Calculated properties

According to PBEsol, a Pt2GaSb(100) slab in No. 31 (7.6 Å thick film) has an avg. NN distance rNN of 2.506 angstrom, a separation of the film's two opposite outermost atomic planes of 6.375 angstrom and a shortest nearest-neighbor distance of 2.458 angstrom. According to PBEsol, a neutral O vacancy (site 3 of 6) in Hf3ZrO8 in Amm2 (24-atom cell, from the pure elements) has a defect formation energy of 6.2 eV.